First-principles data

NiAl [Pm-3m], randomly placed Pt atoms on Ni sites, 25.0 per 100 lattice sites, or 50% of the Ni sites; PBEsol; N(EF) 0.36 states/(eV atom)